Simulation summary

La$_{2}$TeO$_{5}$ (space group P2$_{1}$/c, No. 14) was studied in r2SCAN shifted to the HSE06 gap, where its static refractive index n(0) equals 2.08, its optical dielectric constant equals 4.33, its refractive index at a wavelength of 589 nm equals 2.14, its Δn(λ → ∞) equals 0.104, its birefringence (λ = 589 nm) equals 0.115 and its Abbe number equals 27.

Within r2SCAN+rVV10 shifted to the HSE06 gap, C11H11NO5 (space group P-1) is found to have a static refractive index n(0) of 1.77, an optical dielectric constant of 3.14, a refractive index at a wavelength of 589 nm of 1.83, a Δn(λ → ∞) of 0.311, a birefringence (λ = 589 nm) of 0.376 and an Abbe number of 17.

Measurements on ZnF2 (P42/mnm) find a refractive index of 1.497 (rutile, single crystal). rutile zinc difluoride was studied in r2SCAN shifted to the HSE06 gap, where its static refractive index n(0) equals 1.50, its optical dielectric constant equals 2.25, its refractive index at a wavelength of 589 nm equals 1.51, its Δn(λ → ∞) equals 0.024, its birefringence (λ = 589 nm) equals 0.024 and its Abbe number equals 88.

C6H4Au2Cl6N2S2 (space group C2/c) was studied in r2SCAN+rVV10 shifted to the HSE06 gap, where its static refractive index n(0) equals 1.99, its optical dielectric constant equals 3.94, its refractive index at a wavelength of 589 nm equals 2.09, its Δn(λ → ∞) equals 0.556, its birefringence (λ = 589 nm) equals 0.667 and its direct absorption edge (α = 1 μm⁻¹) equals 2.56 eV.

Within r2SCAN+rVV10 shifted to the HSE06 gap, RhSeBr (space group P2$_{1}$/m, No. 11) is found to have a static refractive index n(0) of 3.10, an optical dielectric constant of 9.63, a refractive index at a wavelength of 589 nm of 3.96, a Δn(λ → ∞) of 0.432, a birefringence (λ = 589 nm) of 0.358 and a direct absorption edge (α = 1 μm⁻¹) of 1.85 eV.

matlockite-type barium fluoroiodide (space group P4/nmm, No. 129) was studied in r2SCAN+rVV10 shifted to the HSE06 gap, where its static refractive index n(0) equals 1.91, its optical dielectric constant equals 3.63, its refractive index at a wavelength of 589 nm equals 1.95, its Δn(λ → ∞) equals 0.018, its birefringence (λ = 589 nm) equals 0.020 and its Abbe number equals 31.

BaBi$_{2}$F$_{8}$ (space group C2/m, No. 12) was studied in r2SCAN shifted to the HSE06 gap with spin–orbit coupling, where its static refractive index n(0) equals 1.77, its optical dielectric constant equals 3.14, its refractive index at a wavelength of 589 nm equals 1.80, its Δn(λ → ∞) equals 0.021, its birefringence (λ = 589 nm) equals 0.022 and its Abbe number equals 34.

Within r2SCAN+U+rVV10 shifted to the HSE06 gap, K$_{2}$NaMnCl$_{6}$ (space group I4/m, No. 87) is found to have a static refractive index n(0) of 1.79, an optical dielectric constant of 3.22, a refractive index at a wavelength of 589 nm of 1.66, a Δn(λ → ∞) of 0.138, a birefringence (λ = 589 nm) of 0.782 and a direct absorption edge (α = 1 μm⁻¹) of 2.00 eV.

Within r2SCAN shifted to the HSE06 gap with spin–orbit coupling, half-Heusler ScPdBi is found to have a static refractive index n(0) of 4.68, an optical dielectric constant of 21.9, a refractive index at a wavelength of 589 nm of 4.40, a direct absorption edge (α = 1 μm⁻¹) of 0.56 eV, a calculated onset–gap separation (E$_{onset}$ − E$_{gap}$) of 0.29 eV and a direct absorption edge (α = 10 μm⁻¹) of 0.98 eV.

Within r2SCAN+rVV10 shifted to the HSE06 gap, C$_{26}$H$_{24}$Br$_{2}$CuN$_{4}$O$_{8}$ (space group P$\bar{1}$, No. 2) is found to have a static refractive index n(0) of 1.72, an optical dielectric constant of 2.96, a refractive index at a wavelength of 589 nm of 1.75, a Δn(λ → ∞) of 0.249, a birefringence (λ = 589 nm) of 0.273 and an Abbe number of 31.

Within r2SCAN+rVV10 shifted to the HSE06 gap, Cs$_{2}$RbBr$_{3}$ (space group P$\bar{3}$m1, No. 164) is found to have a static refractive index n(0) of 1.62, an optical dielectric constant of 2.61, a refractive index at a wavelength of 589 nm of 1.64, a Δn(λ → ∞) of 0.001, a birefringence (λ = 589 nm) of 0.002 and an Abbe number of 38.

ordered Hg$_{0.25}$Zn$_{0.75}$S (space group Pmn2$_{1}$, No. 31) was studied in r2SCAN shifted to the HSE06 gap, where its static refractive index n(0) equals 2.39, its optical dielectric constant equals 5.73, its refractive index at a wavelength of 589 nm equals 2.55, its Δn(λ → ∞) equals 0.030, its birefringence (λ = 589 nm) equals 0.034 and its direct absorption edge (α = 1 μm⁻¹) equals 2.47 eV.

Within r2SCAN+rVV10 shifted to the HSE06 gap, Ca$_{2}$(O$_{2}$)Br$_{3}$ (space group C2/m, No. 12) is found to have a static refractive index n(0) of 1.79, an optical dielectric constant of 3.20, a refractive index at a wavelength of 589 nm of 1.83, a Δn(λ → ∞) of 0.087, a birefringence (λ = 589 nm) of 0.103 and an Abbe number of 24.

K$_{10}$O$_{3}$I$_{4}$ (space group I4/mmm, No. 139) was studied in r2SCAN+rVV10 shifted to the HSE06 gap, where its static refractive index n(0) equals 1.72, its optical dielectric constant equals 2.95, its refractive index at a wavelength of 589 nm equals 1.77, its Δn(λ → ∞) equals 0.008, its birefringence (λ = 589 nm) equals 0.008 and its direct absorption edge (α = 1 μm⁻¹) equals 2.56 eV.

As measured, HfO2 (phase not stated) has a refractive index of 1.95 (infrared) and an electronic permittivity of 4 (refractive index squared). Within r2SCAN shifted to the HSE06 gap, hafnia (space group P2$_{1}$2$_{1}$2, No. 18) is found to have a static refractive index n(0) of 2.13, an optical dielectric constant of 4.53, a refractive index at a wavelength of 589 nm of 2.16, a Δn(λ → ∞) of 0.097, a birefringence (λ = 589 nm) of 0.101 and an Abbe number of 49.

TlMnCrCl$_{6}$ (space group P312, No. 149) was studied in r2SCAN+U+rVV10 shifted to the HSE06 gap, where its static refractive index n(0) equals 1.89, its optical dielectric constant equals 3.56, its refractive index at a wavelength of 589 nm equals 1.95, its Δn(λ → ∞) equals 0.019, its birefringence (λ = 589 nm) equals 0.026 and its Abbe number equals 17.

Within r2SCAN+rVV10 shifted to the HSE06 gap, RbTmMgTe3 (space group Cmcm) is found to have a static refractive index n(0) of 2.43, an optical dielectric constant of 5.92, a refractive index at a wavelength of 589 nm of 2.66, a Δn(λ → ∞) of 0.131, a birefringence (λ = 589 nm) of 0.244 and a direct absorption edge (α = 1 μm⁻¹) of 2.54 eV.

Cs$_{3}$Pu(PO$_{4}$)$_{2}$ (space group C2/m, No. 12) was studied in r2SCAN shifted to the HSE06 gap, where its static refractive index n(0) equals 1.65, its optical dielectric constant equals 2.71, its refractive index at a wavelength of 589 nm equals 1.66, its Δn(λ → ∞) equals 0.024, its birefringence (λ = 589 nm) equals 0.026 and its Abbe number equals 66.

AgPbICl2 (space group P21/m) was studied in r2SCAN shifted to the HSE06 gap with spin–orbit coupling, where its static refractive index n(0) equals 2.25, its optical dielectric constant equals 5.06, its refractive index at a wavelength of 589 nm equals 2.39, its Δn(λ → ∞) equals 0.098, its birefringence (λ = 589 nm) equals 0.133 and its direct absorption edge (α = 1 μm⁻¹) equals 2.50 eV.

Na3PS4 (space group I-43m) was studied in r2SCAN shifted to the HSE06 gap, where its static refractive index n(0) equals 2.04, its optical dielectric constant equals 4.16, its refractive index at a wavelength of 589 nm equals 2.10, its Abbe number equals 23, its direct absorption edge (α = 1 μm⁻¹) equals 4.45 eV and its calculated onset–gap separation (E$_{onset}$ − E$_{gap}$) equals 1.05 eV.

Within r2SCAN shifted to the HSE06 gap, Y$_{6}$MoO$_{12}$ (space group R$\bar{3}$, No. 148) is found to have a static refractive index n(0) of 2.08, an optical dielectric constant of 4.32, a refractive index at a wavelength of 589 nm of 2.15, a Δn(λ → ∞) of 0.043, a birefringence (λ = 589 nm) of 0.043 and an Abbe number of 20.

K2TlAsBr6 (space group R3) was studied in r2SCAN+rVV10 shifted to the HSE06 gap, where its static refractive index n(0) equals 2.19, its optical dielectric constant equals 4.78, its refractive index at a wavelength of 589 nm equals 2.47, its Δn(λ → ∞) equals 0.022, its birefringence (λ = 589 nm) equals 0.067 and its direct absorption edge (α = 1 μm⁻¹) equals 2.24 eV.

Within r2SCAN+rVV10 shifted to the HSE06 gap, C11H12O2S2 (space group P21) is found to have a static refractive index n(0) of 1.84, an optical dielectric constant of 3.39, a refractive index at a wavelength of 589 nm of 1.91, a Δn(λ → ∞) of 0.385, a birefringence (λ = 589 nm) of 0.477 and an Abbe number of 15.

Within r2SCAN shifted to the HSE06 gap, KTaP$_{2}$O$_{6}$(P$_{2}$O$_{7}$) (space group P2$_{1}$2$_{1}$2$_{1}$, No. 19) is found to have a static refractive index n(0) of 1.64, an optical dielectric constant of 2.70, a refractive index at a wavelength of 589 nm of 1.66, a Δn(λ → ∞) of 0.017, a birefringence (λ = 589 nm) of 0.019 and an Abbe number of 43.

Within r2SCAN+rVV10 shifted to the HSE06 gap, C$_{5}$H$_{11}$KO$_{8}$S (space group P2$_{1}$, No. 4) is found to have a static refractive index n(0) of 1.60, an optical dielectric constant of 2.56, a refractive index at a wavelength of 589 nm of 1.61, a Δn(λ → ∞) of 0.017, a birefringence (λ = 589 nm) of 0.017 and an Abbe number of 78.

TlAcUO$_{6}$ (space group P$\bar{3}$1c, No. 163) was studied in r2SCAN shifted to the HSE06 gap, where its static refractive index n(0) equals 2.05, its optical dielectric constant equals 4.20, its refractive index at a wavelength of 589 nm equals 2.11, its Δn(λ → ∞) equals 0.083, its birefringence (λ = 589 nm) equals 0.093 and its Abbe number equals 23.

Measurements on SrO (Fm-3m) find a refractive index of 1.87 (average index). Measurements on SrO (rocksalt, Fm-3m) find an electronic permittivity of 3.46. strontia (space group P6$_{3}$/mmc, No. 194) was studied in r2SCAN shifted to the HSE06 gap, where its static refractive index n(0) equals 1.84, its optical dielectric constant equals 3.38, its refractive index at a wavelength of 589 nm equals 1.87, its Δn(λ → ∞) equals 0.000, its birefringence (λ = 589 nm) equals 0.002 and its Abbe number equals 36.

Measurements on NH4HF2 (Pmna) find a refractive index of 1.39 (solid, at 589 nm, single value). Within r2SCAN+rVV10 shifted to the HSE06 gap, NH$_{4}$HF$_{2}$ (space group Pmna, No. 53) is found to have a static refractive index n(0) of 1.39, an optical dielectric constant of 1.94, a refractive index at a wavelength of 589 nm of 1.40, a Δn(λ → ∞) of 0.020, a birefringence (λ = 589 nm) of 0.020 and an Abbe number of 120.

Within r2SCAN shifted to the HSE06 gap, Al3BC3 (space group P63/mmc) is found to have a static refractive index n(0) of 2.43, an optical dielectric constant of 5.91, a refractive index at a wavelength of 589 nm of 2.53, a Δn(λ → ∞) of 0.481, a birefringence (λ = 589 nm) of 0.569 and an Abbe number of 19.

perovskite samarium manganite was studied in r2SCAN+U shifted to the HSE06 gap, where its static refractive index n(0) equals 2.27, its optical dielectric constant equals 5.16, its refractive index at a wavelength of 589 nm equals 2.45, its Δn(λ → ∞) equals 0.120, its birefringence (λ = 589 nm) equals 0.213 and its direct absorption edge (α = 1 μm⁻¹) equals 2.59 eV.

Within r2SCAN+rVV10 shifted to the HSE06 gap, Sb$_{3}$AsS$_{6}$ (space group Pmc2$_{1}$, No. 26) is found to have a static refractive index n(0) of 3.41, an optical dielectric constant of 11.6, a refractive index at a wavelength of 589 nm of 4.01, a Δn(λ → ∞) of 0.666, a birefringence (λ = 589 nm) of 1.237 and a direct absorption edge (α = 1 μm⁻¹) of 1.64 eV.

Within r2SCAN shifted to the HSE06 gap, K$_{3}$NpSi$_{2}$O$_{8}$ (space group C2/m, No. 12) is found to have a static refractive index n(0) of 1.73, an optical dielectric constant of 3.00, a refractive index at a wavelength of 589 nm of 1.77, a Δn(λ → ∞) of 0.063, a birefringence (λ = 589 nm) of 0.072 and an Abbe number of 28.